Compound; Symmetry; System; Functional; Remark; Result
Ba2Zn2Sb2O; P63/mmc; -; r2SCAN; -; phonon thermal conductivity κph in the direction where it is highest, from the Boltzmann equation with r2SCAN at 300 K 3.20 W m⁻¹ K⁻¹
I2 Zr1; No. 160; -; r²SCAN+rVV10; -; phonon thermal conductivity κph in the direction where it is highest, from the Boltzmann equation with r2SCAN at 300 K 13.14 W m⁻¹ K⁻¹
Cd2 Mg1 Te3; No. 9; -; r²SCAN+rVV10; -; phonon thermal conductivity κph in the direction where it is highest, from the Boltzmann equation with r2SCAN at 300 K 3.66 W m⁻¹ K⁻¹
Li2SrGeO4; I-42m; -; r2SCAN; -; phonon thermal conductivity κph in the direction where it is highest, from the Boltzmann equation with r2SCAN at 300 K 5.77 W m⁻¹ K⁻¹
Ag2 Cd1 Se2 Si1 Te2; No. 5; -; r2SCAN; -; phonon thermal conductivity κph in the direction where it is highest, from the Boltzmann equation with r2SCAN at 300 K 0.66 W m⁻¹ K⁻¹
ilmenite-type MgGeO3; No. 148; -; r2SCAN; -; phonon thermal conductivity κph in the direction where it is highest, from the Boltzmann equation with r2SCAN at 300 K 18.23 W m⁻¹ K⁻¹
Ag1 Ga1 Te3 Zn1; No. 20; temperature: 300; r2SCAN; -; "phonon thermal conductivity κph in the direction where it is highest, from the Boltzmann equation with r2SCAN at 300 K 3.09 W m⁻¹ K⁻¹; lattice contribution to the thermal conductivity at 300 K (directional average, single isotope per element, r2SCAN + BTE) 2.85 W m⁻¹ K⁻¹; r2SCAN BTE 4ph share of heat-carrying phonon scattering at T = 300 K 20.2 %; κ-weighted median phonon MFP (r2SCAN, BTE, 300 K) 120.0 nm; lattice thermal conductivity along the a axis at 300 K from the Boltzmann transport equation with r2SCAN 2.42 W m⁻¹ K⁻¹; b-axis κl at T = 300 K obtained by solving the BTE with the r²SCAN functional 2.98 W m⁻¹ K⁻¹"
HfSi2O6; C2/c; -; r2SCAN; -; "phonon thermal conductivity κph in the direction where it is highest, from the Boltzmann equation with r2SCAN at 300 K 13.53 W m⁻¹ K⁻¹; relative increase in r²SCAN κ_lat at T = 300 K on removing phonon-isotope scattering 0.43 %"
N3 P1 Zn2; No. 36; -; r2SCAN; -; phonon thermal conductivity κph in the direction where it is highest, from the Boltzmann equation with r2SCAN at 300 K 33.59 W m⁻¹ K⁻¹
Cu1 N2 P1; No. 122; -; r2SCAN; -; "phonon thermal conductivity κph in the direction where it is highest, from the Boltzmann equation with r2SCAN at 300 K 16.97 W m⁻¹ K⁻¹; relative increase in r²SCAN κ_lat at T = 300 K on removing phonon-isotope scattering 0.3 %"
Ca1 P2 Sr1; No. 189; temperature: 300, grain: 20; r2SCAN; -; "phonon thermal conductivity κph in the direction where it is highest, from the Boltzmann equation with r2SCAN at 300 K 3.72 W m⁻¹ K⁻¹; lattice contribution to the thermal conductivity at 300 K (directional average, single isotope per element, r2SCAN + BTE) 3.61 W m⁻¹ K⁻¹; r2SCAN BTE 4ph share of heat-carrying phonon scattering at T = 300 K 5.0 %; κ-weighted median phonon MFP (r2SCAN, BTE, 300 K) 32.3 nm; lattice thermal conductivity along the a axis at 300 K from the Boltzmann transport equation with r2SCAN 3.53 W m⁻¹ K⁻¹; b-axis κl at T = 300 K obtained by solving the BTE with the r²SCAN functional 3.53 W m⁻¹ K⁻¹"
Be2 Mg1 Te3; No. 9; -; r2SCAN; -; phonon thermal conductivity κph in the direction where it is highest, from the Boltzmann equation with r2SCAN at 300 K 16.05 W m⁻¹ K⁻¹
Hg1 Rb2 Sn1 Te4; No. 121; -; r²SCAN+rVV10; -; phonon thermal conductivity κph in the direction where it is highest, from the Boltzmann equation with r2SCAN at 300 K 0.95 W m⁻¹ K⁻¹
scheelite-type CaMoO4; I41/a; -; r2SCAN; -; phonon thermal conductivity κph in the direction where it is highest, from the Boltzmann equation with r2SCAN at 300 K 3.58 W m⁻¹ K⁻¹
Be1 Cd1 S2; No. 122; -; r2SCAN; -; phonon thermal conductivity κph in the direction where it is highest, from the Boltzmann equation with r2SCAN at 300 K 9.76 W m⁻¹ K⁻¹
Si1 Te1 Y2; No. 141; temperature: 300, grain: 50; r2SCAN; "without scattering by electrons; metallic, and in good metals electrons carry most of the heat; the lattice part leaves out scattering by electrons, so may be too high"; "phonon thermal conductivity κph in the direction where it is highest, from the Boltzmann equation with r2SCAN at 300 K 12.77 W m⁻¹ K⁻¹; lattice contribution to the thermal conductivity at 300 K (directional average, single isotope per element, r2SCAN + BTE) 11.75 W m⁻¹ K⁻¹; lattice thermal conductivity along the a axis at 300 K from the Boltzmann transport equation with r2SCAN 12.77 W m⁻¹ K⁻¹; b-axis κl at T = 300 K obtained by solving the BTE with the r²SCAN functional 12.77 W m⁻¹ K⁻¹; κL,c(300 K) from DFT (r2SCAN) + phonon BTE 8.79 W m⁻¹ K⁻¹"
As1 Ga1 S1 Zn1; No. 160; -; r²SCAN+rVV10; -; phonon thermal conductivity κph in the direction where it is highest, from the Boltzmann equation with r2SCAN at 300 K 22.80 W m⁻¹ K⁻¹
Cd3 S4 Zn1; No. 31; -; r²SCAN+rVV10; -; phonon thermal conductivity κph in the direction where it is highest, from the Boltzmann equation with r2SCAN at 300 K 7.74 W m⁻¹ K⁻¹
Cd1 Mg30 O32 Zn1; No. 123; -; r2SCAN; -; "phonon thermal conductivity κph in the direction where it is highest, from the Boltzmann equation with r2SCAN at 300 K 21.61 W m⁻¹ K⁻¹; relative increase in r²SCAN κ_lat at T = 300 K on removing phonon-isotope scattering 4.3 %"
Cu1 Ga1 Se2; No. 115; -; r2SCAN; -; phonon thermal conductivity κph in the direction where it is highest, from the Boltzmann equation with r2SCAN at 300 K 10.20 W m⁻¹ K⁻¹
SrAlTaO5; C2/c; -; r2SCAN; -; phonon thermal conductivity κph in the direction where it is highest, from the Boltzmann equation with r2SCAN at 300 K 5.85 W m⁻¹ K⁻¹
Na2 S2 Zn1; No. 72; -; r2SCAN; -; phonon thermal conductivity κph in the direction where it is highest, from the Boltzmann equation with r2SCAN at 300 K 1.75 W m⁻¹ K⁻¹
Cd1 Mg4 Se5; No. 82; temperature: 300; r2SCAN; -; "phonon thermal conductivity κph in the direction where it is highest, from the Boltzmann equation with r2SCAN at 300 K 8.26 W m⁻¹ K⁻¹; lattice contribution to the thermal conductivity at 300 K (directional average, single isotope per element, r2SCAN + BTE) 8.23 W m⁻¹ K⁻¹; r2SCAN BTE 4ph share of heat-carrying phonon scattering at T = 300 K 12.8 %; κ-weighted median phonon MFP (r2SCAN, BTE, 300 K) 151.4 nm; lattice thermal conductivity along the a axis at 300 K from the Boltzmann transport equation with r2SCAN 8.26 W m⁻¹ K⁻¹; b-axis κl at T = 300 K obtained by solving the BTE with the r²SCAN functional 8.26 W m⁻¹ K⁻¹"
B1 Cu2 In1 S4; No. 82; -; r2SCAN; -; phonon thermal conductivity κph in the direction where it is highest, from the Boltzmann equation with r2SCAN at 300 K 4.34 W m⁻¹ K⁻¹
zabuyelite (Li2CO3); -; -; r2SCAN; -; phonon thermal conductivity κph in the direction where it is highest, from the Boltzmann equation with r2SCAN at 300 K 9.35 W m⁻¹ K⁻¹
Ga1 Lu1 O3; No. 185; -; r2SCAN; -; phonon thermal conductivity κph in the direction where it is highest, from the Boltzmann equation with r2SCAN at 300 K 17.03 W m⁻¹ K⁻¹
CaTa2O6; Pnma; -; r2SCAN; -; phonon thermal conductivity κph in the direction where it is highest, from the Boltzmann equation with r2SCAN at 300 K 9.82 W m⁻¹ K⁻¹
wolframite-type GaTaO4; -; -; r2SCAN; -; phonon thermal conductivity κph in the direction where it is highest, from the Boltzmann equation with r2SCAN at 300 K 11.76 W m⁻¹ K⁻¹
Cu2 O2 Sr1; No. 141; -; r2SCAN; -; phonon thermal conductivity κph in the direction where it is highest, from the Boltzmann equation with r2SCAN at 300 K 2.66 W m⁻¹ K⁻¹
Al2 As1 Bi1; No. 122; -; r²SCAN+rVV10; -; phonon thermal conductivity κph in the direction where it is highest, from the Boltzmann equation with r2SCAN at 300 K 20.30 W m⁻¹ K⁻¹
Be1 S4 Zn3; No. 121; temperature: 300; r2SCAN; -; "phonon thermal conductivity κph in the direction where it is highest, from the Boltzmann equation with r2SCAN at 300 K 19.63 W m⁻¹ K⁻¹; lattice contribution to the thermal conductivity at 300 K (directional average, single isotope per element, r2SCAN + BTE) 20.04 W m⁻¹ K⁻¹; r2SCAN BTE 4ph share of heat-carrying phonon scattering at T = 300 K 9.5 %; κ-weighted median phonon MFP (r2SCAN, BTE, 300 K) 244.2 nm; lattice thermal conductivity along the a axis at 300 K from the Boltzmann transport equation with r2SCAN 18.46 W m⁻¹ K⁻¹; b-axis κl at T = 300 K obtained by solving the BTE with the r²SCAN functional 18.46 W m⁻¹ K⁻¹"
Ba1 F8 Sc2; No. 12; -; r2SCAN; -; phonon thermal conductivity κph in the direction where it is highest, from the Boltzmann equation with r2SCAN at 300 K 3.76 W m⁻¹ K⁻¹